formula  space group  theory  result
PrCuAl3  I4mm  r2SCAN meta-GGA  modulus of rigidity 59.0 GPa; E 145 GPa; lateral contraction ratio ν 0.23; calculated density 4.96 g/cm3; bulk modulus of elasticity 89.4 GPa; AU 0.35
trigonal W2MoTe2Se4  P3m1  r2SCAN+rVV10  molybdenum electric field gradient (Vzz) -8.02 ×10²¹ V/m²; EFG asymmetry parameter η at the Mo site 0.00; absolute value of the nuclear quadrupole coupling constant of molybdenum 4.27 MHz; highest Mo NQR frequency 1.28 MHz